Computed values

Q: What does r2SCAN give for CoRh6Ir (P4/mmm)?
A: The nearest neighbours (Rh–Rh) is 2.66 Å, the nearest neighbours (Co–Rh) is 2.67 Å and the nearest neighbours (Rh–Ir) is 2.68 Å.

Task: estimate the r2SCAN+rVV10 result for K2LaNpS4 (P2/m).
Answer: nearest neighbours (Np–S) 2.84 Å, nearest neighbours (La–S) 2.90 Å and nearest neighbours (K–S) 3.19 Å